gaseous AsOF, name: fluorooxoarsenic
functional: ωB97X-D3(BJ)
arsenic–oxygen distance: 1.593 Å
arsenic–fluorine distance: 1.745 Å
angle subtended at As by F and O: 106 °

gaseous AsOF⁺, doublet, cation of: fluorooxoarsenic
functional: ωB97X-D3(BJ)
arsenic–oxygen distance: 1.714 Å
arsenic–fluorine distance: 1.667 Å
angle subtended at As by F and O: 96 °

gaseous AsOCl2⁻, singlet, anion of: dichlorooxoarsenic
functional: ωB97X-D3(BJ)
arsenic–oxygen distance: 1.624 Å
center-to-ligand As-Cl separation: 2.329 Å
angle between two As–Cl bonds: 95 °
angle subtended at As by Cl and O: 104 °

gaseous AsOF2⁺, singlet, cation of: difluorooxoarsenic
functional: ωB97X-D3(BJ)
arsenic–oxygen distance: 1.568 Å
center-to-ligand As-F separation: 1.641 Å
angle between two As–F bonds: 103 °
angle subtended at As by F and O: 128 °

the transition state in the aqueous cleavage of the As-O bond of As(OH)2-OAs(OH)2 (a cluster model of the native oxide of a III-V compound of As) by HF with H3O⁺, 3 further explicit waters, etchant at 1 mol/L, its parts already together, direct path with no adduct; at this point: As-F forms, As-O breaks and 2 H transfers
functional: B3LYP-D4/C-PCM
interatomic distance r(As-O) for the bond to the departing group: 1.981 Å
magnitude of the imaginary frequency ν‡: 182 cm-1
As-F distance (forming bond): 2.387 Å
angle of the bond being formed to the leaving-group bond: 169 °

gaseous AsOCl⁻, doublet, anion of: chlorooxoarsenic
functional: ωB97X-D3(BJ)
arsenic–oxygen distance: 1.651 Å
arsenic–chlorine distance: 2.371 Å
angle subtended at As by Cl and O: 106 °

gaseous AsO2H, name: hydridodioxoarsenic
functional: ωB97X-D3(BJ)
center-to-ligand As-O separation: 1.600 Å
arsenic–hydrogen distance: 1.510 Å
angle subtended at As by H and O: 114 °
angle between two As–O bonds: 133 °

gaseous As(OH)2⁻, singlet, anion of: dihydroxoarsenic
functional: ωB97X-D3(BJ)
center-to-ligand As-O separation: 1.874 Å
angle between two As–O bonds: 98 °

gaseous As(OH)⁺, doublet, cation of: hydroxoarsenic
functional: ωB97X-D3(BJ)
arsenic–oxygen distance: 1.678 Å

gaseous AsOF3⁺, doublet, cation of: trifluorooxoarsenic
functional: ωB97X-D3(BJ)
arsenic–oxygen distance: 1.724 Å
center-to-ligand As-F separation: 1.639 Å
minimum F-As-F angle: 107 °
largest fluorine–arsenic–fluorine bond angle: 109 °
min ∠F-As-O: 107 °
∠(F–As–O)_max: 112 °

gaseous AsOCl3⁺, doublet, cation of: trichlorooxoarsenic
functional: ωB97X-D3(BJ)
arsenic–oxygen distance: 1.738 Å
center-to-ligand As-Cl separation: 2.051 Å
minimum Cl-As-Cl angle: 110 °
largest chlorine–arsenic–chlorine bond angle: 112 °
min ∠Cl-As-O: 102 °
∠(Cl–As–O)_max: 110 °

gaseous AsO2F⁻, doublet, anion of: fluorodioxoarsenic
functional: ωB97X-D3(BJ)
center-to-ligand As-O separation: 1.652 Å
arsenic–fluorine distance: 1.805 Å
angle subtended at As by F and O: 105 °
angle between two As–O bonds: 122 °